Computed values

CsBiSTe (space group R3m), (11-20) surface, 6.5 Å film by DFT-HSE06 -> surface energy 0.2 J/m2
K2PdS2 (100) (space group Immm), 10.8 Å film by r²SCAN+D3(BJ) -> surface energy 1.1 J/m2
MgCdSSe (010) (space group Pm), 18.7 Å film by r²SCAN+SOC (remark: doubtful: it includes the strain energy of another functional's geometry) -> surface energy 0.5 J/m2
Mg4Pt2InAl (11-20) (space group P-6m2), 9.0 Å film by HSEsol (remark: doubtful: it includes the strain energy of another functional's geometry) -> surface energy 1.2 J/m2
NdAgSn (11-20) (space group P63mc), 4.7 Å film by DFT-PBEsol -> surface energy 1.1 J/m2
Mg3Y3CuZn2 (10-10) (space group P-62m), 12.8 Å film by DFT-r2SCAN -> surface energy 1.3 J/m2
Ag2Cu7 (110) (space group Immm), 4.2 Å film by r²SCAN+SOC (remark: doubtful: it includes the strain energy of another functional's geometry) -> surface energy 1.4 J/m2
In3Ga2As3Sb2 (space group Imm2), (100) surface, 4.3 Å film by SOGGA (remark: doubtful: it includes the strain energy of another functional's geometry) -> surface energy 0.4 J/m2
ScAuAg (110) (space group I4mm), 12.4 Å film by TM (remark: doubtful: it includes the strain energy of another functional's geometry) -> surface energy 1.4 J/m2
Sn3AsTe2 (001) (space group C2/m), 6.6 Å film by vdW-DF3-opt1 (remark: doubtful: it includes the strain energy of another functional's geometry) -> surface energy 0.4 J/m2
Au6GeBi2 (0001) (space group P-3m1), 11.6 Å film by HSE03 (remark: doubtful: it includes the strain energy of another functional's geometry) -> surface energy 0.6 J/m2
Ag2Te2Se (100) (space group C2/m), 10.4 Å film by PET-OMat-S (machine-learned potential) -> surface energy 0.3 J/m2
Mg5Zr4 (110) (space group I4/mmm), 13.9 Å film by EAM (force field) -> surface energy 1.8 J/m2
Zn4SSe2Te (space group R3m), (11-20) surface, 4.0 Å film by DFT-r2SCAN -> surface energy 0.3 J/m2
LiNbO3-type MgTiO3 (space group R3c), (11-20) surface, 10.1 Å film by DFT-PBEsol -> surface energy 1.4 J/m2
Cu3Au-type PtNi3 (311), 5.4 Å film by DFT-HSE06 (remark: doubtful: it includes the strain energy of another functional's geometry) -> surface energy 1.6 J/m2
BaPt2Zn2 (100) (space group I4/mmm), 6.5 Å film by DFT-r2SCAN -> surface energy 1.0 J/m2
WMoCrC3 (11-20) (space group P3m1), 5.7 Å film by DFT-PBEsol -> surface energy 3.8 J/m2
SrAu6Si (10-10) (space group R-3m), 9.7 Å film by DFT-HSE06 (remark: doubtful: it includes the strain energy of another functional's geometry) -> surface energy 0.5 J/m2
Ti3Mo2 (0001) (space group R-3m), 9.1 Å film by EAM (force field) -> surface energy 1.8 J/m2
tristrontium diarsenide (010) (space group Immm), 8.9 Å film by DFT (LDA) -> surface energy 0.6 J/m2
FeCo4Ni3 (11-20) (space group R3m), 3.7 Å film by DFT-r2SCAN -> surface energy 2.5 J/m2
TiRuAgAl (100) (space group I-4m2), 3.7 Å film by DFT-PBEsol -> surface energy 1.6 J/m2
Cr3Rh4 (100) (space group C2/m), 8.2 Å film by DFT-PBEsol (remark: doubtful) -> surface energy 2.9 J/m2
BeAg2SnSe4 (100) (space group I-4), 8.8 Å film by PET-OMat-S (machine-learned potential) -> surface energy 0.5 J/m2
HfNb11 (010) (space group Cmmm), 7.0 Å film by AM05 (remark: doubtful: it includes the strain energy of another functional's geometry) -> surface energy 2.5 J/m2
NbMo4Cr (space group P4/mmm), (110) surface, 8.8 Å film by DFT-PBEsol -> surface energy 2.9 J/m2
SrRuNiO6 (11-20) (space group P312), 5.0 Å film by DFT-r2SCAN -> surface energy 0.7 J/m2
TiNi5Cu2 (100) (space group I4/mmm), 3.6 Å film by DFT (LDA) (remark: doubtful: it includes the strain energy of another functional's geometry) -> surface energy 2.9 J/m2
zinc hexafluorostannate (10-10) (space group R-3), 6.0 Å film by DFT-PBEsol -> surface energy 0.5 J/m2
Hf2Cu2Ga (101) (space group P4/mbm), 13.2 Å film by DFT-r2SCAN -> surface energy 2.1 J/m2
Ti2Cr2C3N (11-20) (space group R-3m), 7.3 Å film by DFT-HSE06 (remark: doubtful: it includes the strain energy of another functional's geometry) -> surface energy 2.8 J/m2